Simulation summary

NaLiBrCl (P63mc)
functional: r²SCAN+rVV10
mean electron mass: 0.42 electron masses

MnSnVCl6 (P-31c)
functional: r²SCAN+U+rVV10
mean electron mass: 1.10 electron masses

LiNaO3Pu (#11)
functional: r²SCAN
mean electron mass: 12.00 electron masses

CuF6Pt (#2)
functional: r²SCAN
mean electron mass: 12.00 electron masses

RbK3(O2)4 (I4/mmm)
functional: r²SCAN
mean electron mass: 6.20 electron masses

SrAl2As2 (P63/mmc)
functional: r²SCAN
mean electron mass: 0.33 electron masses

C14H10BrN3O3 (#1)
functional: r²SCAN+rVV10
mean electron mass: 10.00 electron masses

Cl3FK2Ni (#71)
functional: r²SCAN+U
mean electron mass: 14.00 electron masses

K2MgO4Pb (#10)
functional: r²SCAN
mean electron mass: 0.39 electron masses

BiCdISe2 (#12)
functional: r²SCAN+rVV10
mean electron mass: 0.31 electron masses

Ca2F8GaIn (#10)
functional: r²SCAN
mean electron mass: 0.84 electron masses

CeCsMo2O8 (#164)
functional: r²SCAN+U
mean electron mass: 2.20 electron masses